{"formula": "wurtzite GaN", "sg": "P63mc", "case": "Be on Ga's site next to Si on Ga's site, charge 0, Cs symmetry, local vibrational mode: the 9th highest of 9, shared by the defect's Si and Be, in a phonon gap", "xc": "r²SCAN", "fractional contribution of the defect's beryllium atom to the kinetic energy of the mode": 0.34, "fractional contribution of the defect's silicon atom to the kinetic energy of the mode": 0.24, "fraction of the mode's kinetic energy on one N atom 1.76 Å from the defect Si atom": 0.09, "fraction of the mode's kinetic energy on one N atom 1.79 Å from the defect Si atom": 0.03, "fraction of the mode's kinetic energy on one N atom 1.78 Å from the defect Si atom": 0.03, "inclination to the c axis of the motion of the beryllium atom in the defect [degrees]": 12}